Calculations on Ga₃Pt₄MgY₂ (space group P-4m2) with DFT (r2SCAN) yield a volume per atom of 18.5 Å³/atom.
Calculations on TiNi12 (space group I4/mmm) with DFT (r2SCAN) yield a g(EF) of 1.26 per eV per atom.
With r2SCAN+rVV10, we obtain for BiCsP₂S₆ (space group P2₁) an electron effective mass of 6.00 m_e.
With r2SCAN with spin–orbit coupling, we obtain for TiCsAt₃ (space group P6₃/mmc) a Ti orbital moment for magnetization along the a axis of 0.032 μ_B and a Ti orbital moment for magnetization along the c axis of 0.011 μ_B.